- CaMg2Zn [Cmcm, No. 63]: DFT-r2SCAN bulk resistivity times mean free path along the axis where the product is largest 20.3 ×10⁻¹⁶ Ω m²
- CaAl2S4 [Cccm, No. 66]: r²SCAN + SOC energy separation of the spin-split valence bands 0.00 meV, spin-splitting coefficient αVB 0.00 eV Å, spin-splitting energy ΔE (CB) 0.00 meV, SOC-induced spin-splitting parameter α (conduction band) 0.00 eV Å